{"compound": "ordered LuTa0.5Nb0.5O4", "space_group": "P2", "method": "r2SCAN meta-GGA", "calculated band gap [eV]": 3.99}
{"compound": "Ag3SbO4", "space_group": "P-43n", "method": "DFT-LDA", "calculated band gap [eV]": 0.00}
{"compound": "infinite-layer SrCuO2", "system": "Ti-for-Cu substitution (TiCu), 1-in-8 replacement", "method": "r2SCAN meta-GGA", "lattice constant a [Å]": 3.939, "lattice constant c [Å]": 3.435, "mean distance from the doped site to its 4 nearest neighbours [Å]": 1.926, "change in volume per atom [%]": 1.294}
{"compound": "Hf2TiC2", "space_group": "C2/m", "system": "(001) surface, 17.6 Å film", "method": "HSE06 hybrid DFT", "work function [eV]": 2.69}
{"compound": "CaLaCo4Ge4", "space_group": "P4/mmm", "system": "(101) surface, 11.1 Å film", "method": "r²SCAN+rVV10", "remark": "doubtful: it includes the strain energy of another functional's geometry", "surface energy [J/m2]": 1.77}
{"compound": "intermetallic IrCu", "system": "(100) thin film, approx. thickness: 11 Å, orientation: {111} (parent cubic basis), substitution: Ag for outermost Cu", "method": "DFT (PBEsol)", "density of states within about 0.2 eV of the Fermi level [states/eV per atom]": 1.222}
{"compound": "fergusonite yttrium orthoniobate", "space_group": "C2/c", "system": "Ba-for-Nb substitution (BaNb), 1-in-4 replacement", "method": "SevenNet-l3i5 (machine-learned potential)", "remark": "doubtful", "substitution energy [eV]": 7.80}
{"compound": "intermetallic PtZn3", "system": "(100) thin film, ~8 Å thick, outermost Pt replaced by Pd", "method": "HISS", "remark": "doubtful", "work function [eV]": 4.49}